Calculated properties

PBE gives the (111) surface plane of diiridium phosphide [Fm-3m] (16.1 Å film) (remark: doubtful) an electronic density of states near the Fermi level (within about 0.2 eV) of 0.326 states/eV per atom. MACE-MPA-0 (machine-learned potential) predicts that titanium orthosilicate [Pmn2_1] has an atomic volume of 9.3 Å³ per atom. PBE predicts that phosphorus-site sulfur (site 4 of 5) in ordered Ga0.6Al0.4P [Cm] (1 in 15) has a calculated largest eigenvalue gap in the neighborhood of the Fermi level of 1.545 eV and a calculated ε(lowest unoccupied) − ε(highest occupied) of 0.000 eV. PBEsol predicts that InTiF4 [P-43m] has an atomic volume of 21.8 Å³ per atom. vdW-DF-cx gives the (11-20) surface of In5P4Sb [R3m] (6.4 Å film) an IP of 5.03 eV. PBEsol predicts that the (100) surface plane of MnFeGe4 [I422] (8.8 Å film) has a total magnetic moment per atom of 0.47 μB/atom. r²SCAN predicts that ordered Sn0.5Ge0.25Si0.25 [P3m1] has an electronic density of states near the Fermi level (within about 0.4 eV) of 0.115 states/eV per atom. PW91 predicts that the (111) surface plane of L12 Au3Li (9.2 Å film) has an electron work function of 4.64 eV.